Q: What does PET-OMat-S (machine-learned potential) give for tetragonal Ti₃Mo₂Co intermetallic (#123)?
A: The lowest ω_opt(Γ) (< 0 if imaginary) is 77.59 cm⁻¹.

Q: What does PET-OMAD-S (machine-learned potential) give for YZrF6 (Fm-3m) (+0.5% uniaxial strain along [110])?
A: The lowest ω_opt(Γ) (< 0 if imaginary) is 34.24 cm⁻¹.

Q: What does r2SCAN meta-GGA give for BaMg2As2 (I4/mmm)?
A: The lowest ω_opt(Γ) (< 0 if imaginary) is 51.09 cm⁻¹, the average lattice thermal conductivity at 300 K is 3.259 W/m-K, the lattice contribution to the thermal conductivity normal to the c axis at 300 K is 4.046 W/m-K, the lattice thermal conductivity parallel to c (300 K) is 1.684 W/m-K and the isotopically pure lattice thermal conductivity κ_pure at 300 K, averaged over x, y and z is 3.420 W/m-K.

Q: What does DFT (PBEsol) give for beta-strontium bromide?
A: The lowest ω_opt(Γ) (< 0 if imaginary) is 107.4 cm⁻¹, the average lattice thermal conductivity at 300 K is 1.583 W/m-K and the isotopically pure lattice thermal conductivity κ_pure at 300 K, averaged over x, y and z is 1.586 W/m-K.

Q: What does DFT (PBEsol) give for CaMg6In2 (P4/mmm)?
A: The lowest ω_opt(Γ) (< 0 if imaginary) is 55.43 cm⁻¹.

Task: estimate the HSEsol+SOC result for trigonal indium(I) selenide (#164) (on the lattice of In2Te).
Answer: lowest ω_opt(Γ) (< 0 if imaginary) 61.46 cm⁻¹

Q: What does r2SCAN meta-GGA give for rhombohedral magnesium beryllium zinc telluride MgBeZn₂Te₄ (#160) (-2.4% biaxial strain in the (10-10) plane, other dimensions held)?
A: The lowest ω_opt(Γ) (< 0 if imaginary) is 31.37 cm⁻¹.

Q: What does r2SCAN meta-GGA give for tetragonal Y₄RuCo intermetallic (#97) (on the lattice of Sc4RuCo)?
A: The lowest ω_opt(Γ) (< 0 if imaginary) is 80.79 cm⁻¹.